hexagonal strontium nickelate [P6₃/mmc] by r2SCAN+U → density 5.44 g/cm³, energy above competing phases 17 meV/atom
heterogenite-2H (cobalt oxyhydroxide) by PBE → formation energy -1.04 eV/atom